Computed values

## ZrTiCu2Si4 in P4mm, neutral Si-on-Cu antisite, 32-atom cell
LDA results
N(E) within ~0.4 eV of EF: 0.262 states/eV per atom

## HfTaS3Se in Pm, #6, 2D slab, 3 layers
rVV10 results
remark: doubtful
work function Φ: 5.29 eV